Calculated properties

[r2SCAN+U] CeGdCl3 [C2/m]: mean Bader basin volume (Ce) = 29.0 Å³, mean Bader basin volume (Gd) = 23.9 Å³, mean Bader basin volume (Cl) = 30.1 Å³
[DFT-r2SCAN] ScMgAuZn [F-43m]: mean Bader basin volume (Sc) = 11.3 Å³, mean Bader basin volume (Mg) = 6.0 Å³, mean Bader basin volume (Au) = 31.9 Å³, mean Bader basin volume (Zn) = 22.2 Å³
[DFT-r2SCAN] RhPd2PtGe2 [Pmc21]: mean Bader basin volume (Rh) = 15.9 Å³, mean Bader basin volume (Pd) = 15.6 Å³, mean Bader basin volume (Pt) = 17.8 Å³, mean Bader basin volume (Ge) = 12.1 Å³
[DFT-r2SCAN] Mn6CN [R-3]: mean Bader basin volume (Mn) = 12.4 Å³, mean Bader basin volume (C) = 10.6 Å³, mean Bader basin volume (N) = 9.8 Å³
[DFT-r2SCAN] BaCaTaN3 [Cmcm]: mean Bader basin volume (Ba) = 25.9 Å³, mean Bader basin volume (Ca) = 11.9 Å³, mean Bader basin volume (Ta) = 10.9 Å³, mean Bader basin volume (N) = 17.0 Å³
[DFT-r2SCAN] BaSr2Au2 [P4/mbm]: mean Bader basin volume (Ba) = 38.7 Å³, mean Bader basin volume (Sr) = 23.2 Å³, mean Bader basin volume (Au) = 41.5 Å³
[r2SCAN+rVV10] C10H16O10Zn [P-1]: mean Bader basin volume (Zn) = 8.7 Å³, mean Bader basin volume (H) = 4.0 Å³, mean Bader basin volume (C) = 8.4 Å³, mean Bader basin volume (O) = 15.3 Å³
[r2SCAN+rVV10] Cs2SnAs [Pbcm]: mean Bader basin volume (Cs) = 37.7 Å³, mean Bader basin volume (Sn) = 36.4 Å³, mean Bader basin volume (As) = 39.6 Å³